## Cd<sub>2</sub>F<sub>6</sub>Hg (space group P-3m1, No. 164), (0001) plane strained biaxially by +3%, remaining dimensions unchanged
LDA results
harmonic average of the effective mass of holes over crystal directions: 7.672 mₑ

## F<sub>5</sub>MgSb (space group P2<sub>1</sub>/c, No. 14), ε<sub>biax</sub> = -0.8% in the (010) plane
LDA results
harmonic average of the effective mass of holes over crystal directions: 4.114 mₑ
strain energy per atom: 0.374 meV/atom
direction-averaged in-plane stress σ<sub>ip</sub> (positive for tension): -0.571 GPa